First-principles data

Compound	Symmetry	Method	Remark	top zone-centre optical mode [cm⁻¹]
K1 Li1 O6 Ta2	R3, no. 146	PBEsol	without LO-TO splitting	771